{"compound": "(001)-oriented CoNi4 surface", "space_group": "I4/m, No. 87", "system": "slab thickness = 3.5 Å", "method": "r2SCAN meta-GGA", "E_vac − EF [eV]": 4.95}